Pd7In [I4/mmm, #139]; DFT-r2SCAN; lattice constant a: 3.945 Å; lattice constant c: 15.85 Å; density: 11.57 g/cm³; mean distance to the nearest neighbour: 2.780 Å; shortest distance between two atoms: 2.777 Å
RuNi2Cu [Cm], Zn substituting for Cu, 1 in 9; DFT-r2SCAN; lattice constant a: 4.445 Å; lattice constant b: 2.566 Å; lattice constant c: 8.408 Å; mean distance from the doped site to its 12 nearest neighbours: 2.585 Å; change in volume per atom: 0.325 %
Nb2W3Si3C8 [P3m1, #156], gallium at the silicon position (site 1 of 3), with 16.7% gallium; DFT-r2SCAN; lattice constant a: 3.204 Å; lattice constant c: 22.31 Å; change in volume per atom: 1.284 %
Sr4Ca4La8In15Sn [R3m, #160]; DFT-r2SCAN; lattice constant a: 11.17 Å; lattice constant c: 27.46 Å
Hf3Ru4Ge [Pmmm, #47], aluminum at the germanium position, substitution level 1/4; DFT-r2SCAN; lattice constant a: 3.213 Å; lattice constant b: 4.465 Å; lattice constant c: 8.931 Å; mean distance from the doped site to its 14 nearest neighbours: 2.893 Å; change in volume per atom: -0.064 %
LuAlNb2O8 [P1, #1]; DFT-HSE06; lattice constant a: 3.856 Å; lattice constant b: 6.644 Å; lattice constant c: 6.788 Å
SmBi2O4Cl [P4/mmm, #123], bromine at the chlorine position, substitution level 1/4; DFT-PBEsol; lattice constant a: 3.877 Å; lattice constant c: 8.974 Å; mean distance from the doped site to its 20 nearest neighbours: 3.573 Å; change in volume per atom: 0.988 %
Zr2Sn [Pnma]; DFT-r2SCAN; lattice constant a: 6.002 Å; lattice constant b: 4.842 Å; lattice constant c: 9.225 Å; density: 7.462 g/cm³; mean distance to the nearest neighbour: 3.007 Å; shortest distance between two atoms: 3.003 Å
Cs2TlRhCl6 [Fm-3m], Se substituting for Cl, 1 in 24; DFT-r2SCAN; lattice constant a: 10.72 Å; mean distance from the doped site to its nearest neighbour: 2.341 Å; change in volume per atom: 0.631 %
Mg2Cd4Se3Te3 [Cm], Sb substituting for Mg (next to 3 Se and 1 Te), 1 in 6; DFT-r2SCAN; lattice constant a: 16.59 Å; lattice constant b: 4.497 Å; lattice constant c: 10.64 Å; mean distance from the doped site to its 4 nearest neighbours: 2.982 Å; change in volume per atom: 1.901 %
wurtzite InAs [P63mc, #186], mercury at the indium position, substitution level 1/18; DFT-r2SCAN; lattice constant a: 4.306 Å; lattice constant c: 7.082 Å; mean distance from the doped site to its 4 nearest neighbours: 2.639 Å; change in volume per atom: -0.146 %
Fe2Pt5Pd5 [C2/m, #12]; DFT-r2SCAN; lattice constant a: 11.64 Å; lattice constant b: 3.871 Å; lattice constant c: 8.741 Å
Ag3SbTe4 [C2/m]; DFT-r2SCAN; lattice constant a: 11.77 Å; lattice constant b: 8.428 Å; lattice constant c: 4.335 Å
SbSeCl, two-dimensional crystal; DFT-r2SCAN; lattice constant a: 4.006 Å; height between the outermost atoms: 3.237 Å
Au5CuBi [P4/mmm], Ag substituting for Cu, 1 in 4; DFT-r2SCAN; lattice constant a: 3.983 Å; lattice constant c: 8.721 Å; mean distance from the doped site to its 12 nearest neighbours: 2.889 Å; change in volume per atom: 1.020 %
tetragonal NiRh2O4; DFT-PBEsol; lattice constant a: 5.968 Å; lattice constant c: 8.387 Å
Ge11Si5 [R3m]; DFT-r2SCAN; lattice constant a: 3.955 Å; lattice constant c: 77.43 Å
Mn5Si3 [P63/mcm, #193], gallium at the silicon position, substitution level 1/12; DFT-r2SCAN; lattice constant a: 6.982 Å; lattice constant c: 4.840 Å; mean distance from the doped site to its 11 nearest neighbours: 2.588 Å; change in volume per atom: 16.96 %
Mo2V2S5Se3 [Pm]; r2SCAN+D3(BJ); lattice constant a: 5.585 Å; lattice constant b: 3.218 Å; lattice constant c: 12.26 Å
Y8C3N [R-3m]; DFT-r2SCAN; lattice constant a: 7.179 Å; lattice constant c: 18.17 Å; density: 4.677 g/cm³; mean distance to the nearest neighbour: 2.470 Å; mean distance from Y to its 3 nearest neighbours: 2.473 Å
Zr2CoNi [P21/m, #11], aluminum at the cobalt position, with 25% aluminum; DFT-r2SCAN; lattice constant a: 5.364 Å; lattice constant b: 4.102 Å; lattice constant c: 6.506 Å; mean distance from the doped site to its 9 nearest neighbours: 2.785 Å; change in volume per atom: 3.201 %
KInH [R-3m, #166]; DFT-r2SCAN; lattice constant a: 5.125 Å; lattice constant c: 20.87 Å
eulytite (Bi4Si3O12), antimony at the bismuth position, substitution level 1/8; DFT-HSE06; lattice constant a: 10.36 Å; mean distance from the doped site to its 3 nearest neighbours: 2.016 Å; change in volume per atom: 0.031 %
Ca2AgGa3Ge4 [C222, #21], lithium at the gallium position (4-fold site), substitution level 1/9; DFT-PBEsol (remark: doubtful: the k-mesh, or the interpolation on it, may be too coarse); lattice constant a: 6.325 Å; lattice constant b: 6.183 Å; lattice constant c: 10.33 Å